Relaxed structures from a DFT study of the step MoO2Cl2 → MoO2Cl* + Cl* on bare hexagonal La2O3(0001)

They can include metastable forms, forms that only their symmetry keeps from distorting, and reference structures, such as a clean host or a free molecule. Many lattices were held, and may come from another functional. Learned potentials proposed many of the starting structures, and made any amorphous part.

A slab (2 Cl, 36 La, 1 Mo and 56 O atoms), relaxed in r2SCAN+rVV10 with the first 45 atoms held:
95
Lattice="11.7859 0 0 -5.893 10.2069 0 0 0 25" pbc="T T F"
O 1.963 1.134 4.75
O 5.892 1.134 4.75
O 9.82 1.134 4.75
O -0.001 4.536 4.75
O 3.927 4.536 4.75
O 7.856 4.536 4.75
O -1.966 7.938 4.75
O 1.963 7.938 4.75
O 5.892 7.938 4.75
La -0.001 2.267 5.353
La 3.928 2.267 5.353
La 7.856 2.267 5.353
La -1.965 5.67 5.353
La 1.963 5.67 5.353
La 5.892 5.67 5.353
La -3.93 9.072 5.353
La -0.001 9.072 5.353
La 3.928 9.072 5.353
O 3.926 0 6.856
O 7.855 0 6.856
O 11.784 0 6.856
O 1.962 3.402 6.856
O 5.891 3.402 6.856
O 9.82 3.402 6.856
O -0.002 6.805 6.856
O 3.926 6.805 6.856
O 7.855 6.805 6.856
La 1.96 1.131 8.335
La 5.888 1.131 8.335
La 9.817 1.131 8.335
La -0.005 4.533 8.335
La 3.924 4.533 8.335
La 7.853 4.533 8.335
La -1.969 7.936 8.335
La 1.96 7.936 8.335
La 5.888 7.936 8.335
O -0.004 2.265 8.991
O 3.924 2.265 8.991
O 7.853 2.265 8.991
O -1.968 5.668 8.991
O 1.96 5.668 8.991
O 5.889 5.668 8.991
O -3.933 9.07 8.991
O -0.004 9.07 8.991
O 3.924 9.07 8.991
O 3.953 4.542 10.745
O 5.905 1.127 10.77
O 9.806 1.137 10.798
O 1.946 1.155 10.76
O -0.017 4.515 10.79
O 7.842 4.521 10.781
O -1.941 7.93 10.805
O 5.863 7.912 10.793
O 1.959 7.959 10.772
La -0.004 2.238 11.436
La 3.923 2.264 11.41
La 7.844 2.257 11.439
La -1.984 5.662 11.4
La 1.981 5.671 11.436
La 5.889 5.665 11.428
La 0.007 9.089 11.432
La -3.951 9.086 11.457
La 3.928 9.078 11.468
O 3.866 0.071 12.843
O -5.85 10.188 12.827
O 5.815 3.377 12.882
O -1.974 3.47 12.922
O 2.065 3.553 12.949
O -3.88 6.796 12.898
O 1.941 10.152 12.918
O 0.136 6.684 13.031
O 3.758 6.687 13.014
La 4.039 4.448 14.348
La -0.123 4.503 14.304
La 2.001 1.123 14.423
La 5.873 1.141 14.398
La 7.882 4.535 14.391
La -2 7.902 14.397
La 9.823 1.208 14.457
La 5.948 7.895 14.544
La 1.893 8.051 14.454
O 0.046 2.296 14.793
O 7.815 2.292 14.898
O 5.932 5.605 14.905
O -0.098 9.094 14.856
O 3.948 9.107 14.897
O 3.949 2.242 15.022
O -1.978 5.656 15.021
O -3.883 9.079 14.972
Cl 1.939 5.504 16.06
O 10.015 0.685 16.819
O 2.295 8.536 16.81
O 5.313 8.124 16.878
Mo 3.91 9.17 17.113
Cl 3.864 9.189 19.401

A slab (2 Cl, 36 La, 1 Mo and 56 O atoms), relaxed in rev-vdW-DF2 with the first 45 atoms held:
95
Lattice="11.7859 0 0 -5.893 10.2069 0 0 0 25" pbc="T T F"
O 1.963 1.134 4.75
O 5.892 1.134 4.75
O 9.82 1.134 4.75
O -0.001 4.536 4.75
O 3.927 4.536 4.75
O 7.856 4.536 4.75
O -1.966 7.938 4.75
O 1.963 7.938 4.75
O 5.892 7.938 4.75
La -0.001 2.267 5.353
La 3.928 2.267 5.353
La 7.856 2.267 5.353
La -1.965 5.67 5.353
La 1.963 5.67 5.353
La 5.892 5.67 5.353
La -3.93 9.072 5.353
La -0.001 9.072 5.353
La 3.928 9.072 5.353
O 3.926 0 6.856
O 7.855 0 6.856
O 11.784 0 6.856
O 1.962 3.402 6.856
O 5.891 3.402 6.856
O 9.82 3.402 6.856
O -0.002 6.805 6.856
O 3.926 6.805 6.856
O 7.855 6.805 6.856
La 1.96 1.131 8.335
La 5.888 1.131 8.335
La 9.817 1.131 8.335
La -0.005 4.533 8.335
La 3.924 4.533 8.335
La 7.853 4.533 8.335
La -1.969 7.936 8.335
La 1.96 7.936 8.335
La 5.888 7.936 8.335
O -0.004 2.265 8.991
O 3.924 2.265 8.991
O 7.853 2.265 8.991
O -1.968 5.668 8.991
O 1.96 5.668 8.991
O 5.889 5.668 8.991
O -3.933 9.07 8.991
O -0.004 9.07 8.991
O 3.924 9.07 8.991
O 3.952 4.542 10.749
O 5.905 1.128 10.773
O 9.806 1.136 10.801
O 1.947 1.154 10.765
O -0.016 4.516 10.795
O 7.842 4.521 10.785
O -1.942 7.93 10.809
O 5.864 7.914 10.798
O 1.96 7.958 10.778
La -0.004 2.238 11.441
La 3.924 2.264 11.417
La 7.844 2.257 11.446
La -1.984 5.662 11.408
La 1.98 5.67 11.443
La 5.889 5.665 11.435
La 0.007 9.089 11.438
La -3.95 9.085 11.464
La 3.929 9.078 11.479
O -5.847 10.193 12.838
O 3.87 0.07 12.856
O 5.816 3.378 12.893
O -1.974 3.471 12.934
O -3.88 6.793 12.912
O 1.935 10.154 12.927
O 2.063 3.548 12.959
O 0.131 6.687 13.045
O 3.76 6.684 13.026
La -0.12 4.505 14.325
La 2.002 1.123 14.434
La 5.871 1.142 14.414
La 4.036 4.45 14.363
La 7.882 4.536 14.409
La -1.999 7.901 14.416
La 9.822 1.209 14.48
La 1.894 8.049 14.475
La 5.947 7.896 14.569
O 0.047 2.297 14.828
O 7.812 2.293 14.929
O 5.93 5.604 14.94
O -0.097 9.095 14.895
O 3.948 9.108 14.913
O 3.947 2.244 15.049
O -3.882 9.081 15.002
O -1.977 5.656 15.055
Cl 1.941 5.502 16.075
O 10.003 0.697 16.849
O 2.291 8.521 16.838
O 5.325 8.129 16.909
Mo 3.908 9.172 17.154
Cl 3.86 9.195 19.444

A slab (2 Cl, 36 La, 1 Mo and 56 O atoms), relaxed in PBEsol with the first 45 atoms held:
95
Lattice="11.7859 0 0 -5.893 10.2069 0 0 0 25" pbc="T T F"
O 1.963 1.134 4.75
O 5.892 1.134 4.75
O 9.82 1.134 4.75
O -0.001 4.536 4.75
O 3.927 4.536 4.75
O 7.856 4.536 4.75
O -1.966 7.938 4.75
O 1.963 7.938 4.75
O 5.892 7.938 4.75
La -0.001 2.267 5.353
La 3.928 2.267 5.353
La 7.856 2.267 5.353
La -1.965 5.67 5.353
La 1.963 5.67 5.353
La 5.892 5.67 5.353
La -3.93 9.072 5.353
La -0.001 9.072 5.353
La 3.928 9.072 5.353
O 3.926 0 6.856
O 7.855 0 6.856
O 11.784 0 6.856
O 1.962 3.402 6.856
O 5.891 3.402 6.856
O 9.82 3.402 6.856
O -0.002 6.805 6.856
O 3.926 6.805 6.856
O 7.855 6.805 6.856
La 1.96 1.131 8.335
La 5.888 1.131 8.335
La 9.817 1.131 8.335
La -0.005 4.533 8.335
La 3.924 4.533 8.335
La 7.853 4.533 8.335
La -1.969 7.936 8.335
La 1.96 7.936 8.335
La 5.888 7.936 8.335
O -0.004 2.265 8.991
O 3.924 2.265 8.991
O 7.853 2.265 8.991
O -1.968 5.668 8.991
O 1.96 5.668 8.991
O 5.889 5.668 8.991
O -3.933 9.07 8.991
O -0.004 9.07 8.991
O 3.924 9.07 8.991
O 5.909 1.127 10.742
O 1.943 1.157 10.731
O 3.956 4.547 10.709
O 1.956 7.958 10.741
O 9.805 1.14 10.768
O -0.019 4.512 10.766
O 7.84 4.521 10.755
O -1.935 7.93 10.783
O 5.864 7.906 10.762
La -0.005 2.231 11.402
La 3.922 2.269 11.374
La 7.843 2.256 11.403
La -1.986 5.66 11.363
La 1.984 5.668 11.403
La 5.885 5.663 11.391
La -3.955 9.088 11.422
La 0.012 9.094 11.393
La 3.93 9.08 11.428
O -5.853 10.173 12.741
O 3.861 0.094 12.779
O 5.798 3.375 12.817
O -3.867 6.795 12.841
O 1.952 10.146 12.848
O -1.983 3.479 12.865
O 2.095 3.557 12.888
O 0.148 6.665 12.993
O 3.734 6.676 12.959
La -0.132 4.504 14.223
La 2.018 1.126 14.327
La 5.864 1.146 14.3
La 4.038 4.447 14.269
La 7.883 4.542 14.294
La -1.999 7.894 14.303
La 9.812 1.216 14.365
La 1.887 8.044 14.369
La 5.961 7.898 14.465
O 0.048 2.284 14.652
O -0.101 9.097 14.735
O 7.807 2.297 14.772
O 5.937 5.615 14.789
O 3.955 9.11 14.805
O 3.953 2.239 14.937
O -1.984 5.657 14.929
O -3.873 9.082 14.858
Cl 1.929 5.493 15.942
O 9.966 0.707 16.695
O 2.307 8.486 16.692
O 5.357 8.165 16.763
Mo 3.913 9.174 16.96
Cl 3.864 9.195 19.246
